Simulation summary

When N on O's site next to Ti on Hf's site in HfO2 (space group Pca21) (charge 0, spin 1/2, on the O site with 3 Hf at a mean 2.10 Å, about C1 symmetry) is calculated with hybrid DFT (HSE06) (remark: this charge is never the stable one; the electron may be partly the host's own), the summed spin population Σρ(Hf) is -0.01 electrons, the summed spin population Σρ(N) is 0.85 electrons, the summed spin population Σρ(O) is 0.18 electrons and the summed spin population Σρ(Ti) is -0.02 electrons.

We ran hybrid DFT (HSE06) on N on O's site next to N on O's site in HfZrO4 (space group Pc) (polar orthorhombic phase, Hf and Zr in alternate (001) planes, charge +3, spin 1/2, on the O site with 2 Hf and 1 Zr at a mean 2.11 Å and the O site with 2 Hf and 2 Zr at a mean 2.19 Å, about C1 symmetry) and found that its summed spin population Σρ(Hf) is 0.04 electrons, its summed spin population Σρ(N) is 0.78 electrons, its summed spin population Σρ(O) is 0.12 electrons and its summed spin population Σρ(Zr) is 0.06 electrons.

When La on Hf's site next to La on Hf's site in HfSiO4 (space group I41/amd) (charge -1, spin 1/2, about C2h symmetry) is calculated with DD-PBE0 on HSE06 geometries, the summed spin population Σρ(Hf) is -0.01 electrons, the summed spin population Σρ(La) is 0.02 electrons, the summed spin population Σρ(O) is 1.01 electrons and the summed spin population Σρ(Si) is -0.02 electrons.